Crystal  Symmetry  Theory  Remark  Result
ordered HgS0.5Se0.5  P3m1  PBEsol  doubtful  elastic stiffness coefficient c44 12.24 GPa; Hill-averaged Poisson ratio 0.380; polycrystalline longitudinal sound velocity 3.068 km s⁻¹; polycrystalline shear wave velocity 1.351 km s⁻¹; θD^el 151.2 K
MgZrCSe  P3m1  PET-OMAD-S+D3(BJ) (machine-learned potential)  -  elastic stiffness coefficient c44 10.07 GPa; Hill-averaged Poisson ratio 0.373; polycrystalline longitudinal sound velocity 4.053 km s⁻¹; polycrystalline shear wave velocity 1.824 km s⁻¹; θD^el 223.2 K
GaIn2O6Sc  R3  MACE-MPA-0 (machine-learned potential)  -  elastic stiffness coefficient c44 65.09 GPa; Hill-averaged Poisson ratio 0.316; polycrystalline longitudinal sound velocity 6.452 km s⁻¹; polycrystalline shear wave velocity 3.349 km s⁻¹; θD^el 486.3 K
HfSSe  P-3m1  PET-OMat-S+D3(BJ) (machine-learned potential)  -  elastic stiffness coefficient c44 15.71 GPa; Hill-averaged Poisson ratio 0.218
Ag3SBr  R3  PET-MAD-S 1.6 (machine-learned potential)  -  elastic stiffness coefficient c44 8.97 GPa; Hill-averaged Poisson ratio 0.393; polycrystalline longitudinal sound velocity 2.813 km s⁻¹; polycrystalline shear wave velocity 1.181 km s⁻¹; θD^el 140.2 K
CaMg2Bi2  P-3m1  PET-OMat-S (machine-learned potential)  -  elastic stiffness coefficient c44 20.80 GPa; Hill-averaged Poisson ratio 0.254; polycrystalline longitudinal sound velocity 3.357 km s⁻¹; polycrystalline shear wave velocity 1.927 km s⁻¹; θD^el 203.2 K
ordered PbTe0.5S0.5  P4/mmm  rev-vdW-DF2  -  elastic stiffness coefficient c44 14.99 GPa; Hill-averaged Poisson ratio 0.250; polycrystalline longitudinal sound velocity 3.252 km s⁻¹; polycrystalline shear wave velocity 1.877 km s⁻¹; θD^el 194.9 K
Li2NbO6Sb  R-3  PET-OMAD-S (machine-learned potential)  -  elastic stiffness coefficient c44 92.09 GPa; Hill-averaged Poisson ratio 0.247; polycrystalline longitudinal sound velocity 7.055 km s⁻¹; polycrystalline shear wave velocity 4.091 km s⁻¹; θD^el 616.5 K